| formula | space group | functional | result |
|---|---|---|---|
| Rh3Se8 | R-3 | DFT (r2SCAN) | reflectance (450 nm) 46 %; reflectance (550 nm) 49 %; reflectance (633 nm) 45 %; reflectance (650 nm) 45 % |
| NaBi2MnO6 | R3 | hybrid DFT (HSE06) | computed least direct gap 1.41 eV; computed band gap with spin-orbit coupling 1.25 eV |
| Ac<sub>4</sub>Cu<sub>3</sub>GaO<sub>12</sub> | Im-3m | hybrid DFT (HSE06) | computed band gap 1.02 eV |
| LaTe<sub>6</sub>Tl<sub>3</sub>Y<sub>2</sub> | C2/m | r2SCAN+rVV10 | field gradient Vzz (La) 1.33 ×10²¹ V/m²; field gradient's asymmetry (La) 0.67; quadrupole coupling size (La) 6.62 MHz; highest NQR line (La) 1.35 MHz; field gradient Vzz (Y) -0.40 ×10²¹ V/m²; field gradient's asymmetry (Y) 0.77 |